1. Al2CoO4(100) slab (Fd-3m), outermost layer half a plane of Co, subsurface 2 O: r2SCAN+U sphere-integrated magnetic moment of the topmost cobalt atoms 2.46 μ_B
2. CaNiO7P2(001) slab (P-1), outermost layer 2 O, subsurface O: r2SCAN+U sphere-integrated magnetic moment of the topmost nickel atoms 1.72 μ_B
3. Al2NiO4(001) slab (P4122), outermost layer half a plane of Al, subsurface NiAlO4: r2SCAN+U sphere-integrated magnetic moment of the topmost nickel atoms 1.63 μ_B
4. O7SrV3(011) slab (Pmmn), outermost layer 2 O, subsurface Sr: r2SCAN+U sphere-integrated magnetic moment of the topmost vanadium atoms 0.57 μ_B
5. Te4V(110) slab (P4/mcc), outermost layer Te, subsurface Te and V: r2SCAN+rVV10 sphere-integrated magnetic moment of the topmost vanadium atoms 1.80 μ_B
6. As2GdK3S8(110) slab (C2/c), outermost layer K, subsurface As: r2SCAN+rVV10 sphere-integrated magnetic moment of the topmost gadolinium atoms 6.96 μ_B
7. MnO4Ta(010) slab (P2/c), outermost layer 2 O, subsurface Mn: r2SCAN+U sphere-integrated magnetic moment of the topmost manganese atoms 3.26 μ_B
8. AgF12Ta2(100) slab (P-1), outermost layer F, subsurface 2 F: r2SCAN+rVV10 sphere-integrated magnetic moment of the topmost silver atoms 0.61 μ_B
9. FeGe2(110) slab (Fm-3m), outermost layer FeGe2, subsurface FeGe2: DFT (r2SCAN) sphere-integrated magnetic moment of the topmost iron atoms 2.66 μ_B
10. O9Ru3Sr(021) slab (P21/m), outermost layer half a plane of O, subsurface O, O, Ru2O, 3 O, O, SrO, 2 Ru, SrO, O, 3 O, Ru2O, O, O, 2 O and O: DFT (r2SCAN) sphere-integrated magnetic moment of the topmost ruthenium atoms 0.54 μ_B
11. NaCl-type MnN(210) slab, outermost layer MnN, subsurface MnN: DFT (r2SCAN) sphere-integrated magnetic moment of the topmost manganese atoms 3.60 μ_B
12. rhombohedral Cr2S3 (R-3), (0001) surface, ending in half a plane of Cr over 3 S: DFT (r2SCAN) sphere-integrated magnetic moment of the topmost chromium atoms 2.69 μ_B
13. C5H9Cl5MoNO2 (P21), (100) surface, ending in H over H, half a plane of H, 2 C, half a plane of H, OH and Cl: r2SCAN+rVV10 sphere-integrated magnetic moment of the topmost molybdenum atoms 0.37 μ_B
14. double perovskite Ca2CoO6W(001) slab, outermost layer half a plane of Ca2O2, subsurface 2 O: r2SCAN+U sphere-integrated magnetic moment of the topmost cobalt atoms 2.52 μ_B
15. C6H12CaMnO12 (C2/c), (31-1) surface, ending in H (out of CH4O) over H, HO (out of HO2), half a plane of H2O2, O (out of HO2), CH3O (out of CH4O) and O: r2SCAN+U+rVV10 sphere-integrated magnetic moment of the topmost manganese atoms 4.25 μ_B
16. AgNiO8S2(001) slab (P-1), outermost layer half a plane of Ag, subsurface O: DFT (r2SCAN) sphere-integrated magnetic moment of the topmost silver atoms 0.23 μ_B, sphere-integrated magnetic moment of the topmost nickel atoms 1.72 μ_B
17. MnNi4(110) slab (I4/m), outermost layer half a plane of Mn, subsurface Ni: DFT (r2SCAN) sphere-integrated magnetic moment of the topmost manganese atoms 4.02 μ_B, sphere-integrated magnetic moment of the topmost nickel atoms 0.80 μ_B
18. GdSi(100) slab (Pnma), outermost layer Gd, subsurface Si: DFT (r2SCAN) sphere-integrated magnetic moment of the topmost gadolinium atoms 7.20 μ_B
19. Fe3Pd2Pt (Cmmm), (010) surface, ending in FePd over FePt: DFT (r2SCAN) sphere-integrated magnetic moment of the topmost palladium atoms 0.31 μ_B, sphere-integrated magnetic moment of the topmost iron atoms 3.36 μ_B, sphere-integrated magnetic moment of the topmost platinum atoms 0.43 μ_B
20. B2 CoAl (Pm-3m), (100) surface, ending in half a plane of Al over Co: DFT (r2SCAN) sphere-integrated magnetic moment of the topmost cobalt atoms 1.08 μ_B
21. B4Co4Y(100) slab (P42/nmc), outermost layer B, subsurface half a plane of Co and YCo2B2: DFT (r2SCAN) sphere-integrated magnetic moment of the topmost cobalt atoms 1.22 μ_B
22. wilhelmkleinite (As2Fe2H2O10Zn), (010) slab, outermost layer O, subsurface FeAsO3H: r2SCAN+U sphere-integrated magnetic moment of the topmost iron atoms 3.76 μ_B
23. 6H-perovskite Ba3BiO9Ru2(130) slab, outermost layer half a plane of O, subsurface Ba3BiRu2O3: DFT (r2SCAN) sphere-integrated magnetic moment of the topmost ruthenium atoms 1.27 μ_B
24. MoO4Ta(100) slab (I41md), outermost layer O, subsurface TaMoO2: r2SCAN+U sphere-integrated magnetic moment of the topmost molybdenum atoms 1.60 μ_B
25. cubic Co2NbSn(110) slab, outermost layer Co2NbSn, subsurface Co2NbSn: DFT (r2SCAN) sphere-integrated magnetic moment of the topmost cobalt atoms 1.35 μ_B
26. Li(O2)4 (R-3m), (01-12) surface, ending in 2 O over 2 O and Li: r2SCAN+rVV10 sphere-integrated magnetic moment of the topmost oxygen atoms 0.55 μ_B
27. CrB-type BMn(111) slab, outermost layer B, subsurface Mn: DFT (r2SCAN) sphere-integrated magnetic moment of the topmost manganese atoms 2.94 μ_B
28. NiS6Ti3(0001) slab (R-3), outermost layer half a plane of Ni, subsurface 3 S: DFT (r2SCAN) sphere-integrated magnetic moment of the topmost nickel atoms 0.14 μ_B, sphere-integrated magnetic moment of the topmost titanium atoms 0.10 μ_B
29. Co4MgSc(100) slab (F-43m), outermost layer half a plane of Mg, subsurface 2 Co: DFT (r2SCAN) sphere-integrated magnetic moment of the topmost cobalt atoms 1.81 μ_B, sphere-integrated magnetic moment of the topmost scandium atoms 0.42 μ_B
30. As2Fe2Sr(101) slab (I4/mmm), outermost layer As, subsurface Fe: DFT (r2SCAN) sphere-integrated magnetic moment of the topmost iron atoms 2.85 μ_B
31. rocksalt CeN(100) slab, outermost layer CeN, subsurface CeN: DFT (r2SCAN) sphere-integrated magnetic moment of the topmost cerium atoms 0.78 μ_B
32. GeMn3Sn2(10-11) slab (P6/mmm), outermost layer half a plane of Mn, subsurface Sn: DFT (r2SCAN) sphere-integrated magnetic moment of the topmost manganese atoms 3.91 μ_B